First-principles data

- Sb2Se3, S substituting for Se (site 1 of 2) in a sheet, 1 in 18: HISS (remark: doubtful: the result may have an error that comes from the set-up or the analysis) E_vac − E_CBM 3.68 eV
- KRhSe2 (P-3m1): GGA-PBEsol calculated bandgap 0.75 eV
- YPt2Zn (P4/mmm), neutral Zn vacancy, 32-atom cell, from the pure elements: PET-MAD-S 1.6 (machine-learned potential) defect formation enthalpy ΔH_f 1.08 eV
- (311) Ta surface (Im-3m), 3.5 Å thin film: GGA-PBEsol workfunction 4.05 eV [experiment: Ta (bcc, Im-3m): work function 4.1 eV (average apparent electron work function)]
- ordered Cu2ZnSiTe0.5Se3.5 (P1): HSE mean atomic volume 22.2 Å^3/atom
- Sc2Cr2CSi2 (C2/m), neutral Cr-on-Sc antisite defect, 28-atom supercell: r²SCAN (remark: doubtful) mean outward displacement of first-shell atoms from the defect site -0.032 Å, maximum atomic displacement in the host lattice 0.074 Å
- (010) Sc2Pt4AlSi surface (Amm2), 8.8 Å thin film: r²SCAN average nearest-neighbour interatomic distance 2.532 Å, film thickness (nucleus to nucleus) 7.550 Å, shortest interatomic distance 2.379 Å
- Ga5AlP5As (P1): HSE calculated width of the largest electronic gap close to E_F 1.276 eV, calculated HOMO-LUMO energy gap ΔE_HL 1.276 eV
- SrPd2SiAs (I4mm), neutral As vacancy, 25-atom cell: r²SCAN density of states within about 0.4 eV of the Fermi energy 0.455 states/eV per atom
- SrCaCr2O8 (C2/m): r²SCAN (remark: doubtful) electron effective mass m* 2.67 mₑ
- (11-20) Pt2Pd7 surface (P-31m), 9.5 Å thin film: HISS calculated bandgap 0.00 eV
- VCoPtPd (I-4m2), neutral Pt-on-Pd antisite defect, 32-atom supercell: r²SCAN (remark: doubtful) mean outward displacement of first-shell atoms from the defect site -0.003 Å, maximum atomic displacement in the host lattice 0.016 Å